With r²SCAN, we obtain for ruthenium impurity at the CSL Σ3 (111)[1$\bar{1}$0] symmetric tilt boundary in face-centred cubic rhodium (one solute per 0.75 nm² of boundary area) (remark: only its sign was checked against measurements; the host has moments that may be an artifact) a Rice-Wang change in the work of separation per solute atom (negative if embrittling) (solute at its most stable site on either fracture surface) of -0.07 eV and a change in the work of separation per area (solute at its most stable site on either fracture surface) of -0.01 J/m².